First-principles data

Within PBE+D3(BJ), LiInBr₂I₂ (space group P2/m) (+2% biaxial strain in the (100) plane, other dimensions held) is found to have a mean NN distance of 2.791 Å, a shortest I–X distance (X in the first shell) of 2.968 Å and a longest I bond length in the first coordination shell of 2.969 Å.

Within GGA-PBE, a nanosheet of W₂VS₅Se is found to have a mean NN distance of 2.401 Å, a thickness between the outermost atoms of 3.265 Å, a unit cell dimension a of 3.208 Å, a unit-cell parameter b of 16.75 Å and an average nearest-neighbor distance at the 6-coordinate V site of 2.409 Å.

Within GGA-PBE, a nanosheet of SnCl₂ is found to have a mean NN distance of 2.891 Å, a thickness between the outermost atoms of 2.988 Å, a unit cell dimension a of 4.287 Å and an average nearest-neighbor distance at the 6-coordinate Sn site of 2.891 Å.

HgZnSe₂ (space group R3̄m) (on the lattice of PbZnSe2) was studied in GGA-PBE, where its mean NN distance equals 2.842 Å and its average nearest-neighbor distance at the 6-coordinate Hg site equals 3.020 Å.

CoNi₃Ge₈ (space group P4/mmm) (on the lattice of CoNi3Si8) was studied in DFT-LDA, where its mean NN distance equals 2.299 Å and its average distance from the Ge site to its first coordination shell equals 2.459 Å.

Within r²SCAN, Cd₄CBr₄ (space group I4/mmm) (on the lattice of Cd4CCl4) is found to have a mean NN distance of 2.572 Å and an average nearest-neighbor distance at the 4-coordinate Br site of 2.879 Å.

Within GGA-PBE, IrAl5Cu (space group P-6m2) (+4.5% biaxial strain in the (0001) plane, other dimensions held) is found to have a mean NN distance of 2.685 Å, a shortest Al–X distance (X in the first shell) of 2.594 Å and a longest Al bond length in the first coordination shell of 3.007 Å.

Within GGA-PBE, InTaO₄ (space group P2/c) (on the lattice of GdTaO4) is found to have a mean NN distance of 2.002 Å and an average nearest-neighbor distance at the 8-coordinate In site of 2.487 Å.

WMoSe₄ (space group P6̄m2) (+3.6% biaxial strain in the (0001) plane, other dimensions held) was studied in PBE+D3(BJ), where its mean NN distance equals 2.558 Å, its shortest W–X distance (X in the first shell) equals 2.561 Å and its longest W bond length in the first coordination shell equals 2.561 Å.

Cd3Al2O6 (space group R3m) (on the lattice of Cd3Ga2O6) was studied in GGA-PBEsol, where its mean NN distance equals 2.052 Å and its average distance from the Al site to its first coordination shell equals 2.019 Å.

Within DFT-LDA, MnTi₂O₄ (space group I4̄m2) (on the lattice of MnCr2O4) is found to have a mean NN distance of 1.922 Å and an average nearest-neighbor distance at the 6-coordinate Ti site of 1.992 Å.

WZrC₂ (space group R3̄m) (on the lattice of WTiC2) was studied in DFT-LDA, where its mean NN distance equals 2.124 Å and its average nearest-neighbor distance at the 6-coordinate Zr site equals 2.191 Å.

A nanosheet of Y₂C₂IBr (+2% uniaxial strain along a shortest lattice vector, other dimensions held) was studied in GGA-PBE, where its mean NN distance equals 2.222 Å, its thickness between the outermost atoms equals 6.756 Å, its shortest Br–X distance (X in the first shell) equals 2.911 Å and its longest Br bond length in the first coordination shell equals 3.091 Å.

Tl₆SiGeF₁₄ (space group Cmmm) (+2.4% biaxial strain in the (100) plane, other dimensions held) was studied in r²SCAN, where its mean NN distance equals 2.162 Å, its shortest Si–X distance (X in the first shell) equals 1.703 Å and its longest Si bond length in the first coordination shell equals 1.706 Å.

Al2SbP (space group P-4m2) (on the lattice of Al2SbAs) was studied in GGA-PBE, where its mean NN distance equals 2.547 Å and its average nearest-neighbor distance at the 4-coordinate P site equals 2.500 Å.

Within r²SCAN, Sn₂HfZrO₆ (space group P4/mmm) (on the lattice of Pb2HfZrO6) is found to have a mean NN distance of 2.240 Å and an average nearest-neighbor distance at the 12-coordinate Sn site of 2.932 Å.

Ni₂PI (space group Cm) (+3.6% biaxial strain in the (001) plane, other dimensions held) was studied in GGA-PBE, where its mean NN distance equals 2.370 Å, its shortest I–X distance (X in the first shell) equals 2.564 Å and its longest I bond length in the first coordination shell equals 2.564 Å.

Within r²SCAN, KCu₄Se₃ (space group P4/mmm) (+2.4% uniaxial strain along [100], other dimensions held) is found to have a mean NN distance of 2.569 Å, a shortest Cu–X distance (X in the first shell) of 2.419 Å and a longest Cu bond length in the first coordination shell of 2.840 Å.

Within GGA-PBEsol, CdSiCSe (space group P3m1) (on the lattice of CdSiCS) is found to have a mean NN distance of 2.018 Å and an average nearest-neighbor distance at the 3-coordinate Se site of 2.455 Å.

PbGeO₂ (space group P4/nmm) (on the lattice of SnGeO2) was studied in rev-vdW-DF2, where its mean NN distance equals 2.188 Å and its average nearest-neighbor distance at the 4-coordinate Pb site equals 2.268 Å.

HfTi₂Ni₂Si₃ (space group Pm) (+3% biaxial strain in the (001) plane, other dimensions held) was studied in GGA-PBEsol, where its mean NN distance equals 2.408 Å, its shortest Si–X distance (X in the first shell) equals 2.290 Å and its longest Si bond length in the first coordination shell equals 2.877 Å.

Within r²SCAN, RuCo₂NiSi₈ (space group Cm) (+2.25% shear strain between [001] and [010]) is found to have a mean NN distance of 2.307 Å, a shortest Ru–X distance (X in the first shell) of 2.398 Å and a longest Ru bond length in the first coordination shell of 2.432 Å.

Sn₅CdO₆ (space group Pmm2) (on the lattice of Sn5ZnO6) was studied in PBE+D3(BJ), where its mean NN distance equals 2.205 Å and its average nearest-neighbor distance at the 4-coordinate Cd site equals 2.299 Å.

Within GGA-PBE, a nanosheet of AsSbSTe₂ is found to have a mean NN distance of 2.826 Å, a thickness between the outermost atoms of 6.975 Å, a unit cell dimension a of 4.047 Å and an average nearest-neighbor distance at the 3-coordinate As site of 2.587 Å.

Within PBE+D3(BJ), Sb₄S₃Te₃ (space group C2/m) (+2% biaxial strain in the (001) plane, other dimensions held) is found to have a mean NN distance of 2.778 Å, a shortest Sb–X distance (X in the first shell) of 2.593 Å and a longest Sb bond length in the first coordination shell of 3.067 Å.

WVSeTe3 (space group P3m1) (+2.4% biaxial strain in the (0001) plane, other dimensions held) was studied in rev-vdW-DF2, where its mean NN distance equals 2.676 Å, its shortest Se–X distance (X in the first shell) equals 2.594 Å and its longest Se bond length in the first coordination shell equals 2.594 Å.

Within GGA-PBE, Sn₅Bi (space group R3̄m) (on the lattice of In5Bi) is found to have a mean NN distance of 3.122 Å and an average distance from the Sn site to its first coordination shell of 3.316 Å.

LiCdC₁₂ (space group P6/mmm) was studied in GGA-PBE, where its mean NN distance equals 1.704 Å and its unit cell dimension a equals 4.296 Å.

InAl₂P₂Sb (space group P3m1) (on the lattice of InAl2P2As) was studied in GGA-PBEsol, where its mean NN distance equals 2.373 Å and its average nearest-neighbor distance at the 4-coordinate Sb site equals 2.578 Å.

Ga₂AsBi (space group P4̄m2) (on the lattice of Ga2AsSb) was studied in GGA-PBEsol, where its mean NN distance equals 2.511 Å and its average nearest-neighbor distance at the 4-coordinate Bi site equals 2.640 Å.

Within GGA-PBEsol, CoNi₃GeSi₃ (space group Pm) (+2% biaxial strain in the (001) plane, other dimensions held) is found to have a mean NN distance of 2.297 Å, a shortest Ge–X distance (X in the first shell) of 2.340 Å and a longest Ge bond length in the first coordination shell of 2.720 Å.

ScBSb₂ (space group Pmma) (on the lattice of AlBSb2) was studied in rev-vdW-DF2, where its mean NN distance equals 2.256 Å and its average nearest-neighbor distance at the 3-coordinate Sc site equals 2.629 Å.